Calculated properties

* KRuAsO6 [P312, #149]: r2SCAN + SOC valence spin splitting 8 meV, conduction spin splitting 150 meV
* CdH2P2O7 [C2/c, #15]: r2SCAN + SOC valence spin splitting 0.00 meV, valence spin splitting coefficient α 0.00 eV Å, conduction spin splitting 0.00 meV, conduction spin splitting coefficient α 0.00 eV Å
* K2AgLaBr6 [P21/c]: r2SCAN + SOC valence spin splitting 0.00 meV, valence spin splitting coefficient α 0.00 eV Å, conduction spin splitting 0.00 meV, conduction spin splitting coefficient α 0.00 eV Å
* ZrO2 [Pnma, #62]: r2SCAN + SOC valence spin splitting 0.00 meV, valence spin splitting coefficient α 0.00 eV Å, conduction spin splitting 0.00 meV, conduction spin splitting coefficient α 0.00 eV Å
* K3AuO2 [P42/mnm, #136]: r2SCAN + SOC valence spin splitting 0.00 meV, valence spin splitting coefficient α 0.00 eV Å, conduction spin splitting 0.00 meV, conduction spin splitting coefficient α 0.00 eV Å
* FeSi4P4 [P1, #1]: r2SCAN + SOC valence spin splitting 1 meV, conduction spin splitting 9 meV
* Li4BaB2N4 [P-1]: r2SCAN + SOC valence spin splitting 0.00 meV, valence spin splitting coefficient α 0.00 eV Å, conduction spin splitting 0.00 meV, conduction spin splitting coefficient α 0.00 eV Å
* elpasolite Rb2NaYF6: r2SCAN + SOC valence spin splitting 0.00 meV, valence spin splitting coefficient α 0.00 eV Å, conduction spin splitting 0.00 meV, conduction spin splitting coefficient α 0.00 eV Å